First-principles data

AlGaN₂ (Cm, No. 8), ordered, space group Cm, 44% unlike pairs; optB88-vdW (remark: doubtful: it includes the strain energy of another functional's geometry); ΔE relative to the Cm ordered structure (50% unlike pairs): 1.267 meV atom⁻¹
W₄S₅Se₃ (Cm, No. 8), ordered, space group Cm, 25% unlike pairs; LDA (remark: doubtful: it includes the strain energy of another functional's geometry); ΔE relative to the Cm ordered structure (50% unlike pairs): 4.754 meV atom⁻¹